First-principles data

According to HSE06 hybrid DFT, orthorhombic Mg2Mn2TeSe3 (space group Fmm2, orthorhombic) (remark: not the ground state) has a largest local magnetic moment (spin contribution) of 4.489 μB. According to PBEsol+U, a tetragonal NpOSe(1 0 0) slab (space group P4/nmm, tetragonal) (thickness t = 9.5 Å) (remark: doubtful: the result may have an error that comes from the set-up or the analysis) has a largest local magnetic moment (spin contribution) of 2.793 μB. At the HSEsol level, Ti2ZrMoSe8 (space group C2/m) shows a largest local magnetic moment (spin contribution) of 1.771 μB. According to Hartree-Fock, CsMnBr3 (space group P63/mmc) (remark: not the ground state) has a largest local magnetic moment (spin contribution) of 4.801 μB. As measured, CsMnBr3 (P63/mmc) has an ordered moment of 3.5 μB (CsNiCl3 type, for Mn, 4.5 K). At the HSE06 hybrid DFT level, Mo on the Al site (6-fold site) in brownmillerite-type Ca2Al2O5 (sublattice concentration 1/8) (remark: doubtful: two programs disagree under PBEsol) shows a largest local magnetic moment (spin contribution) of 1.810 μB. At the N12 level, orthorhombic CsLiFeS2 (space group Cmme, orthorhombic) shows a largest local magnetic moment (spin contribution) of 3.188 μB. At the r2SCAN meta-GGA level, monoclinic LiFeSiO4 (space group Pc, monoclinic) shows a largest local magnetic moment (spin contribution) of 3.888 μB. At the r2SCAN meta-GGA level, a neutral vanadium vacancy in trigonal K2BaMnV2O8 (space group P-3m1, trigonal) (periodic cell with 28 atoms) (remark: doubtful: the result may have an error that comes from the set-up or the analysis) shows a largest local magnetic moment (spin contribution) of 2.889 μB.